Computed values

Compound	Symmetry	System	Method	Remark	Work function [eV]
(1 0 0) cubic Ba2CaOsO6 surface	No. 225	half a plane of O termination above CaOsO4	r2SCAN	-	4.56
MgHf2Rh4Zn	R-3m	(10-11) surface, ending in Mg over Rh	r2SCAN	-	3.57
(1 0 0) orthorhombic CaCuIn2 surface	No. 63	CaCuIn2 termination above CaCuIn2	r2SCAN	-	3.80
(1 0 1) tetragonal Sc5Si2Te surface	No. 140	Sc termination above Si	r2SCAN	-	3.07
Pd5Ge	C2/m	(001) surface, ending in 2 Pd over Pd	r2SCAN	-	4.51
(11-23) rhombohedral Zr3O surface	No. 167	O termination above 3 Zr	r2SCAN	-	3.61
(0001) hexagonal LaMgCu2 surface	No. 194	La termination above Cu	r2SCAN	-	2.42
(1 1 1) L12 NiPt3 surface	-	NiPt3 termination above NiPt3	r2SCAN	-	5.28
(0 0 1) monoclinic Y3RhSi3 surface	No. 12	Y termination above Rh	r2SCAN	-	2.79
(1 0 1) tetragonal CaPd2F11 surface	No. 140	F termination above F and F	r2SCAN	The work function lies outside the usual range, so it may be wrong	9.21
CaRh2P2	I4/mmm	(001) surface, ending in Ca over P	r2SCAN	-	2.32
(10-11) trigonal Zr6CO surface	No. 163	Zr termination above Zr	r2SCAN	-	3.29
(0 0 1) tetragonal V2MnRu surface	No. 123	V termination above Mn	r2SCAN	-	3.35
(10-11) hexagonal BaVSe3 surface	-	half a plane of Se termination above V	r2SCAN	-	5.62
(1 1 1) L21 Rh2MnSn surface	-	half a plane of Mn termination above Rh	r2SCAN	-	3.96
(0 0 1) orthorhombic Ca3Ag4Ge4 surface	No. 71	CaGe2 termination above Ca	r2SCAN	-	3.90
(0001) hexagonal TbIrIn surface	No. 189	Tb3Ir termination above Ir2In3	r2SCAN	-	3.24
(1 0 0) tetragonal Y4Ag3Au surface	No. 123	Ag (out of Ag3Au) termination above 4 Y	r2SCAN	-	3.66
(1 0 0) cubic GaV4S8 surface	-	4 S termination above 2 V	r2SCAN	-	5.04
(1 0 1) tetragonal Sc4GeTe3 surface	No. 139	half a plane of ScTe termination above Te	r2SCAN	-	3.38
Ge7Si25	P1	(001) surface, ending in 4 Si over 4 Si, 4 Si and Ge2Si2	r2SCAN	-	5.16
(01-12) rhombohedral Ca3Y3ScS8 surface	No. 166	CaYScS4 termination above S	r2SCAN	-	2.85
(10-10) hexagonal BaPt3Au2 surface	No. 191	BaPt termination above Au	r2SCAN	-	3.00
(10-10) hexagonal TaMnGe surface	No. 189	half a plane of Mn termination above TaMnGe	r2SCAN	-	4.24
(10-11) hexagonal Ba5As3 surface	No. 193	Ba termination above As	r²SCAN+rVV10	-	2.47
YCoNiSi2	I-4m2	(101) surface, ending in half a plane of Y over Ni	r2SCAN	-	3.36
(1 0 1) tetragonal CaRh2Ge2 surface	No. 139	Rh termination above Ge	r2SCAN	-	4.87
(1 0 3) tetragonal LaPd2As2 surface	No. 139	Pd termination above As	r2SCAN	-	3.91
(0 0 1) triclinic BiFeOTe2 surface	No. 1	Te termination above Bi	r2SCAN	-	4.59
(2 1 1) cubic Ca3Ir4Ge4 surface	No. 217	Ca (out of CaIrGe) termination above Ge	r2SCAN	-	2.99
(1 0 0) G-phase Nb6Ni16Si7 surface	-	Nb4Si3 termination above 4 Ni	r2SCAN	-	4.20
GdV2Al20	Fd-3m	(110) surface, ending in 5 Al over 2 Al	r2SCAN	-	4.09